First-principles data

We ran r2SCAN on C1 Si3 (P6̄m2, hexagonal) (+0.75% (0001) biaxial strain) and found that its frequency of the lowest Γ-point optical mode (negative values denote imaginary frequencies) is 93.21 cm-1. When Ge1 O4 Sr2 (P2₁/m, monoclinic) (under an applied pressure of 6 GPa) is calculated with PBEsol, the frequency of the lowest Γ-point optical mode (negative values denote imaginary frequencies) is 16.34 cm-1, the one-third of the trace of the high-frequency dielectric tensor is 3.471 and the direction-averaged n(0) is 1.863. We ran GFN1-xTB (tight binding) on SnGe6Si (P3m1) and found that its frequency of the lowest Γ-point optical mode (negative values denote imaginary frequencies) is 31.77 cm-1. When PbSi2 (P2/m) is calculated with PBEsol (remark: metallic, and in good metals electrons carry most of the heat; the lattice part leaves out scattering by electrons, so may be too high), the frequency of the lowest Γ-point optical mode (negative values denote imaginary frequencies) is 17.35 cm-1, the κ_l,avg (300 K) is 2.703 W/m·K and the mean phonon thermal conductivity κ_ph at 300 K, excluding phonon-isotope scattering is 2.729 W/m·K. We ran LDA on In2SiSTe2 (P3m1) (remark: doubtful: it relaxed to a cell whose proportions differ from the given one's by over 8%) and found that its frequency of the lowest Γ-point optical mode (negative values denote imaginary frequencies) is 54.92 cm-1. We ran PBEsol on Ba1 S2 (Immm, orthorhombic) (+2.4% (010) biaxial strain) and found that its frequency of the lowest Γ-point optical mode (negative values denote imaginary frequencies) is 96.97 cm-1. When Se3 Ta1 Te1 W1 (P3m1, trigonal) ((0001) plane strained biaxially by +3%, remaining dimensions unchanged) is calculated with rVV10, the frequency of the lowest Γ-point optical mode (negative values denote imaginary frequencies) is 15.68 cm-1. When Br3 Mo1 (R3̄c, rhombohedral) is calculated with r2SCAN (remark: not the ground state), the frequency of the lowest Γ-point optical mode (negative values denote imaginary frequencies) is 65.55 cm-1. When Ag2 Ca1 Cu4 (I4/mmm, tetragonal) is calculated with PET-OMAD-S (machine-learned potential), the frequency of the lowest Γ-point optical mode (negative values denote imaginary frequencies) is 29.82 cm-1. When Pt4 Ti3 (I4/mmm, tetragonal) (-1.6% strain applied along the [100] axis) is calculated with PET-MAD-S 1.6 (machine-learned potential), the frequency of the lowest Γ-point optical mode (negative values denote imaginary frequencies) is 57.31 cm-1. We ran WC on Cu1 F3 (R3̄c, rhombohedral) and found that its frequency of the lowest Γ-point optical mode (negative values denote imaginary frequencies) is 146.1 cm-1. When Ba2 O2 Se1 Te1 Zn2 (P3m1, trigonal) is calculated with PBEsol, the frequency of the lowest Γ-point optical mode (negative values denote imaginary frequencies) is 41.93 cm-1. We ran PET-OMat-S (machine-learned potential) on BaRhNiGa2 (I-4m2) and found that its frequency of the lowest Γ-point optical mode (negative values denote imaginary frequencies) is 90.94 cm-1. When V4GaGe (P4/mmm) is calculated with r2SCAN, the frequency of the lowest Γ-point optical mode (negative values denote imaginary frequencies) is 134.2 cm-1. We ran SevenNet-0 (machine-learned potential) on Fe2 Mn2 Ni1 (I4mm, tetragonal) (-0.5% strain applied along the [001] axis) and found that its frequency of the lowest Γ-point optical mode (negative values denote imaginary frequencies) is 131.9 cm-1. We ran r2SCAN on α-PbO2 (Pbcn) (+1% uniaxial strain along [100], other dimensions held) and found that its frequency of the lowest Γ-point optical mode (negative values denote imaginary frequencies) is 82.00 cm-1. We ran SevenNet-0 (machine-learned potential) on La1 Li1 S1 Te1 (R3̄m, rhombohedral) (+1.5% (101̄0) biaxial strain) and found that its frequency of the lowest Γ-point optical mode (negative values denote imaginary frequencies) is 48.29 cm-1. When ordered Ti₂In₀.₅Ga₀.₅ (C2/m, monoclinic) is calculated with PBEsol, the frequency of the lowest Γ-point optical mode (negative values denote imaginary frequencies) is 98.85 cm-1. When η-Ti₃N₂ (under an applied pressure of 10 GPa) is calculated with HSE12, the frequency of the lowest Γ-point optical mode (negative values denote imaginary frequencies) is 180.9 cm-1. When CuGePAs (R3m) is calculated with PBEsol, the frequency of the lowest Γ-point optical mode (negative values denote imaginary frequencies) is 67.07 cm-1, the 300 K lattice-scattering resistivity in the basal plane is 28.97 μΩ·cm, the c-axis resistivity due to electron-phonon scattering at 300 K is 41.47 μΩ·cm, the total EPC strength λ is 0.496 and the electron mean free path at 300 K is 7.291 nm. We ran PBEsol on BiNbO4 (Cmc21) and found that its frequency of the lowest Γ-point optical mode (negative values denote imaginary frequencies) is -86.60 cm-1, its one-third of the trace of the high-frequency dielectric tensor is 6.606 and its direction-averaged n(0) is 2.570. We ran PBEsol on Nb1 S1 (P6̄m2, hexagonal) (-2% (101̄0) biaxial strain) and found that its frequency of the lowest Γ-point optical mode (negative values denote imaginary frequencies) is 386.9 cm-1. When WRu3Ge4 (R3) is calculated with PBEsol, the frequency of the lowest Γ-point optical mode (negative values denote imaginary frequencies) is 99.24 cm-1. When In2GaAsPSb (Cm) (+3.38% shear strain between [100] and [010]) is calculated with SOGGA, the frequency of the lowest Γ-point optical mode (negative values denote imaginary frequencies) is 43.35 cm-1. We ran PET-OMat-S (machine-learned potential) on Ag6 Al1 Ga3 La2 (P6̄m2, hexagonal) (with the lattice vectors of Sr₂Ag₆AlGa₃) and found that its frequency of the lowest Γ-point optical mode (negative values denote imaginary frequencies) is 46.31 cm-1. We ran PBEsol on ordered YAs₀.₂Sb₀.₈ (I4/mmm, tetragonal) and found that its frequency of the lowest Γ-point optical mode (negative values denote imaginary frequencies) is 38.21 cm-1. We ran PBEsol on Ni5 P1 Ti1 (P4/mmm, tetragonal) and found that its frequency of the lowest Γ-point optical mode (negative values denote imaginary frequencies) is 160.5 cm-1. When chalcopyrite CdSnP₂ (under +1.5% shear between [110] and [001]) is calculated with HISS, the frequency of the lowest Γ-point optical mode (negative values denote imaginary frequencies) is 67.64 cm-1. We ran r2SCAN on Al1 As2 Ga2 In1 Sb2 (Cm, monoclinic) and found that its frequency of the lowest Γ-point optical mode (negative values denote imaginary frequencies) is 48.62 cm-1. When gamma-TaNO (-1.5% strain applied along the [001] axis) is calculated with r2SCAN, the frequency of the lowest Γ-point optical mode (negative values denote imaginary frequencies) is 64.65 cm-1, the one-third of the trace of the high-frequency dielectric tensor is 6.732 and the direction-averaged n(0) is 2.595. When Mg1 N1 S1 Y1 (R3̄m, rhombohedral) is calculated with rVV10, the frequency of the lowest Γ-point optical mode (negative values denote imaginary frequencies) is 50.33 cm-1. We ran PET-OMat-S (machine-learned potential) on Cd4 Hg2 Se1 Te5 (P3m1, trigonal) and found that its frequency of the lowest Γ-point optical mode (negative values denote imaginary frequencies) is 16.24 cm-1, its κ_l,avg (300 K) is 1.496 W/m·K, its 300 K lattice thermal conductivity (LTC) transverse to the c axis is 1.483 W/m·K, its lattice thermal conductivity κ_L along c at 300 K is 1.521 W/m·K and its mean phonon thermal conductivity κ_ph at 300 K, excluding phonon-isotope scattering is 1.504 W/m·K.